compound & symmetry & method & remark & top zone-centre optical mode [1/cm] \\
\hline
Fe2AuPdNi4 & P4/mmm & EAM (force field) & without LO-TO splitting & 256 \\